Computed values

[HSE] baddeleyite (zirconium dioxide), oxygen–hydrogen complex (O_i–H_i), charge 0, spin 1/2, about C1 symmetry, nucleus: Zr with 8 O at 2.10 to 2.40 Å, 2.21 Å from the atom with the most spin (remark: this charge is never the stable one; the isotropic part lacks core polarization): axial ⁹¹Zr hyperfine coupling b (A∥ = a + 2b) = 0.54 MHz